First-principles data

With PBEsol, we obtain for a random distribution of W on the Al sublattice of cubic RuAl intermetallic (Pm-3m, no. 221) (Al-site fraction 24%, overall site fraction 11.8/100) a minimum W–W nearest-neighbor distance of 3.01 Å, a d_min(W–Al) of 2.86 Å, a d_min(W–Ru) of 2.47 Å, a minimum Al–Al nearest-neighbor distance of 2.89 Å, a d_min(Al–Ru) of 2.53 Å and a minimum Ru–Ru nearest-neighbor distance of 2.94 Å.